Simulation summary

## vacant Si site near the SiO2/Si(001) interface (structural model 3), depth 2.0 Å in Si (interface 2), site coordinated by 4 Si
HISS results
remark: one site in one model; shallow levels aren't counted; the defect moves or rebonds away from this site; includes a wider rearrangement of the stack
stable charge across the gap of Si: 0.00 e